Simulation summary

- BaZr2Ir3PtAl2 (P4/nmm): r²SCAN bulk modulus 60 GPa
- Sn9As6OS2 (Cm, #8): r²SCAN bulk modulus 40 GPa
- AlBeBa2O3N (C2/m, #12): r²SCAN+rVV10 bulk modulus 104 GPa
- AlGaMo (Cmcm, #63): r²SCAN bulk modulus 159 GPa
- Al3PtTa2 (P6_3/mmc, #194): r²SCAN bulk modulus 193 GPa
- Ti2Ag3LiO6 (C2/m, #12): r²SCAN bulk modulus 124 GPa
- Zn2Pt2LaBa2CsC12 (P-3m1, #164): r²SCAN bulk modulus 103 GPa
- BaNiO2 (Pnma): r²SCAN bulk modulus 84 GPa